Cs3Ag2LaF9 (space group P-3m1) / r2SCAN / per-atom electron population of the occupied La(4f) states 0.2 / lanthanum 4f band centre (filled states only, Fermi level at zero) -3.84 eV / per-atom electron population of the occupied F(2p) states 5.7 / fluorine 2p band centre (filled states only, Fermi level at zero) -3.88 eV
MnSbO4 (space group Cm) / r2SCAN+U / total DOS at the Fermi energy calculated with SOC 0.05 per eV per atom
Hg2SnI2 (space group Cmmm) / r2SCAN+rVV10 / DOS at EF 0.071 per eV per atom
LaNiRh2 (space group R-3m) / r2SCAN / calculated energy gap 0.0 eV
Ce2CoNi2 (space group C2/m) / r2SCAN / Ni quadrupolar coupling constant CQ (absolute value) 52.3 MHz / max. NQR freq. (Ni) 26.2 MHz
PuBrF6 (space group C2/m) / r2SCAN+rVV10 / per-atom electron population of the occupied Pu(6d) states 1.2 / DOS-weighted average of E − E_VBM over occupied Pu 6d states -4.54 eV / per-atom electron population of the occupied Pu(5f) states 4.5 / DOS-weighted average of E − E_VBM over occupied Pu 5f states -2.15 eV / per-atom electron population of the occupied Br(4p) states 4.4 / DOS-weighted average of E − E_VBM over occupied Br 4p states -0.85 eV
CaBe2Ge2-type NdNi2As2 / r2SCAN / Im ε_inter at ħω = 3 eV 11 / Im ε_inter at ħω = 5 eV 8.2
C15H13NO2 (space group P-1) / r2SCAN+rVV10 / splitting of the top two valence bands 0.16 eV
InBr (space group Cmcm) / r2SCAN+rVV10 / incompressibility 21 GPa
La3Pt4Si4 (space group Immm) / r2SCAN / bare intraband plasma frequency ħω_p 3.65 eV / smallest principal value of unscreened ħω_p 3.01 eV / lowest plasmon excitation energy 13.98 eV / plasmonic figure of merit −ε′/ε″ at 633 nm 0.12 / solar absorptance of an opaque sample 47 % / visible light transmission (VLT) through a 10 nm film 44 %
Sr2RhPdBi2 (space group Ibam) / r2SCAN+rVV10 / per-atom electron population of the occupied Rh(4d) states 8.6 / rhodium 4d band centre (filled states only, Fermi level at zero) -2.13 eV / per-atom electron population of the occupied Pd(4d) states 9.5 / palladium 4d band centre (filled states only, Fermi level at zero) -2.81 eV / per-atom electron population of the occupied Bi(6s) states 1.7 / bismuth 6s band centre (filled states only, Fermi level at zero) -11.23 eV
C16H18Cl2N2Pd (space group P-1) / r2SCAN+rVV10 / electron DOS effective mass 8.5 m_0 / effective conduction band density of states (300 K) 6.2e+20 cm^-3 / ΔE to next CB 0.05 eV / effective mass (holes) 22 m_0 / mdh* 13 m_0 / hole effective density of states (Nv) at 300 K 1.2e+21 cm^-3
Mn2FeF6 (space group P4_2/mnm) / r2SCAN+U shifted to the HSE06 gap / refractive index perpendicular to the c axis at 589 nm 1.53 / c-axis refractive index at 589 nm 1.55
Sr2MnScO6 (space group Fm-3m) / r2SCAN+U (remark: metallic, and in good metals electrons carry most of the heat) / K/G 1.71 / longitudinal wave velocity 7.58 km/s / transverse wave speed cT 4.35 km/s / mean sound speed 4.83 km/s / Debye characteristic temperature 624 K / minimum phonon thermal conductivity 1.7 W/mK
Rb2Na2CdP2 (space group R-3m) / r2SCAN+rVV10 / Rb-site Vzz 0.39 ×10²¹ V/m² / η of the EFG at Rb 0.00 / Rb quadrupolar coupling constant CQ (absolute value) 1.26 MHz / max. NQR freq. (Rb) 0.628 MHz / Na-site Vzz 1.60 ×10²¹ V/m² / η of the EFG at Na 0.00
K2NaIrO4 (space group I-4) / r2SCAN / O quadrupolar coupling constant CQ (absolute value) 1.70 MHz / max. NQR freq. (O) 0.485 MHz